According to DFT (r2SCAN), Ba2AgAu3Ga4 [P-4m2] has a small-sphere absorption in water over the 400–700 nm range of 23 μm²/μm³ and a small-sphere absorption in water over the 700–1350 nm range of 5.0 μm²/μm³. At the DFT (r2SCAN) level, La2Ru5Si4 [Fmmm] shows a small-sphere absorption in water over the 400–700 nm range of 15 μm²/μm³ and a small-sphere absorption in water over the 700–1350 nm range of 4.9 μm²/μm³. At the DFT (r2SCAN) level, Au1 In2 La3 [P4/mmm, No. 123] shows a small-sphere absorption in water over the 400–700 nm range of 20 μm²/μm³ and a small-sphere absorption in water over the 700–1350 nm range of 5.1 μm²/μm³. According to DFT (r2SCAN), IrCuZn2 [Pmmn] has a small-sphere absorption in water over the 400–700 nm range of 20 μm²/μm³ and a small-sphere absorption in water over the 700–1350 nm range of 4.1 μm²/μm³. At the DFT (r2SCAN) level, LaIr12B6 [R-3m] shows a small-sphere absorption in water over the 400–700 nm range of 11 μm²/μm³ and a small-sphere absorption in water over the 700–1350 nm range of 4.0 μm²/μm³. At the DFT (r2SCAN) level, Mg1 Sc2 [P-3m1, No. 164] shows a small-sphere absorption in water over the 400–700 nm range of 18 μm²/μm³ and a small-sphere absorption in water over the 700–1350 nm range of 5.6 μm²/μm³. At the DFT (r2SCAN) level, Al1 Ni6 W1 [P4/mmm, No. 123] shows a small-sphere absorption in water over the 400–700 nm range of 10 μm²/μm³ and a small-sphere absorption in water over the 700–1350 nm range of 2.4 μm²/μm³. According to DFT (r2SCAN), Ir7 Ni2 Y3 [R-3m, No. 166] has a small-sphere absorption in water over the 400–700 nm range of 11 μm²/μm³ and a small-sphere absorption in water over the 700–1350 nm range of 3.1 μm²/μm³. According to r²SCAN+rVV10, BaCu2InSe4 [I-42m] has a small-sphere absorption in water over the 400–700 nm range of 8.5 μm²/μm³ and a small-sphere absorption in water over the 700–1350 nm range of 2.6 μm²/μm³. At the DFT (r2SCAN) level, Ga2 Mg1 Sr1 Zn2 [P-3m1, No. 164] shows a small-sphere absorption in water over the 400–700 nm range of 12 μm²/μm³ and a small-sphere absorption in water over the 700–1350 nm range of 6.1 μm²/μm³. According to DFT (r2SCAN), YNiGa2Al2 [Cmcm] has a small-sphere absorption in water over the 400–700 nm range of 12 μm²/μm³ and a small-sphere absorption in water over the 700–1350 nm range of 4.3 μm²/μm³. At the DFT (r2SCAN) level, Ge3 Mg3 Ni2 [Cmcm, No. 63] shows a small-sphere absorption in water over the 400–700 nm range of 16 μm²/μm³ and a small-sphere absorption in water over the 700–1350 nm range of 5.5 μm²/μm³. According to DFT (r2SCAN), Ag4 La3 Sn4 [Immm, No. 71] has a small-sphere absorption in water over the 400–700 nm range of 13 μm²/μm³ and a small-sphere absorption in water over the 700–1350 nm range of 4.6 μm²/μm³. According to DFT (r2SCAN), Cu3 Sc1 Y2 [P4/mmm, No. 123] has a small-sphere absorption in water over the 400–700 nm range of 29 μm²/μm³ and a small-sphere absorption in water over the 700–1350 nm range of 6.9 μm²/μm³. At the DFT (r2SCAN) level, C2 Dy1 Ni1 [Amm2, No. 38] shows a small-sphere absorption in water over the 400–700 nm range of 15 μm²/μm³ and a small-sphere absorption in water over the 700–1350 nm range of 7.3 μm²/μm³. According to DFT (r2SCAN), TiFe2Co5 [I4/mmm] has a small-sphere absorption in water over the 400–700 nm range of 8.5 μm²/μm³ and a small-sphere absorption in water over the 700–1350 nm range of 5.0 μm²/μm³.